Calculated properties

Calculations on the gas-phase reaction AlCl2 → AlCl + Cl with PBE0-D3(BJ) (remark: not checked against measurements) yield a bond dissociation enthalpy at 298 K of 304.7 kJ/mol and a reaction entropy at 298 K and 1 bar of 103 J/(mol K).